Crystal; Symmetry; Case; Theory; Calculated electronic band gap [eV]; lab value
rock-salt YS; -; P = 0.5 GPa; PBE; 0.00; YS (Fm-3m) at ambient pressure: band gap = 0 eV (a metal, no gap)
ordered In0.4Ga0.2Al0.4P; R3m; -; PBEsol+D3; 1.15; -
ordered BiInSe0.5Te2.5; -; sheet; PBE0@PBE; 1.78; -
ReTaS3Te; P3m1; -; r²SCAN+D3(BJ)-ATM; 0.00; -